Formula & Space group & Theory & Remark & Volume [Å³/atom] \\
\hline
CaKAs & P4/nmm & DFT (PBEsol) & - & 32.5 \\
Ti8CoNi3 & C2/m & DFT (PBEsol) & doubtful: it relaxed to a cell whose proportions differ from the given one's by over 8% & 14.0 \\